Simulation summary

orthorhombic Hg$_{2}$SnCdSe$_{4}$ (space group Pmn2$_{1}$, no. 31), (010) facet, 15.0 Å slab / r²SCAN / ionisation energy 4.8 eV
rhombohedral Ga$_{2}$MgTe$_{4}$ (space group R$\bar{3}$m, no. 166), free-standing 2D crystal, 2 monolayers / HSE06+D3 / ionisation energy 4.9 eV
PbS2 (space group Pnnm), (010) surface, 10.5 Å film / r²SCAN / ionisation energy 4.3 eV
monoclinic RhInBr$_{6}$ (space group C2, no. 5), free-standing 2D crystal, 2 monolayers / vdW-DF-cx / ionisation energy 6.4 eV